Computed values

hydroxylated hexagonal La$_{2}$O$_{3}$(0001) surface at a coverage of 10.0 OH nm⁻², F atom (bonded to La of the surface; accepting 3 H bonds from O) of reacted HF (split into F (on La) and H (on O)), surface coverage 0.83 nm⁻² by r²SCAN ΔSCF on r²SCAN+rVV10 geometries (remark: not checked against measurements; one of several forms of this termination; the surface is metastable, as it has a lower form; other products may be lower) => initial-state component of the F 1s binding energy shift with respect to F bound to H in gaseous HF -3.50 eV
α-cristobalite SiO$_{2}$(101) surface with 4.9 single silanol groups per nm², F atom (in F4H3N2W; bonded to W) of the adsorbed product of the step O-WF5* + N2H4 → O-WF4(NHNH2)* + HF (earlier: WF6 binds at O-H and loses F as HF), surface coverage 0.61 nm⁻² by r²SCAN ΔSCF on r²SCAN+rVV10 geometries (remark: not checked against measurements; the product may have lower forms) => initial-state component of the F 1s binding energy shift with respect to F bound to W in gaseous WF$_{6}$ -1.29 eV
bare RuAl(110), F atom (bonded to Ta; F-Ta 1.88 Å) of intact adsorbed TaF5, coverage 1.00 per nm² by r²SCAN ΔSCF on r²SCAN+rVV10 geometries (remark: not checked against measurements) => initial-state part of the F 1s shift (relative to F bonded to Ta in gaseous TaF5, a mean over 5 such atoms, after adding the adsorbate-free surface's work function) -1.80 eV
hydroxylated anatase TiO2(001), with 4.7 terminal OH per nm², F atom (bonded to Cl) of intact adsorbed ClF3, coverage 0.78 per nm² by r²SCAN ΔSCF on r²SCAN+rVV10 geometries (remark: not checked against measurements; the real surface's full reconstruction is left out; partly dissociated, with a bond stretched by over 18%) => F 1s initial-state CLS relative to the F bonded to Cl in the free ClF$_{3}$ molecule, mean of 3 such atoms -1.32 eV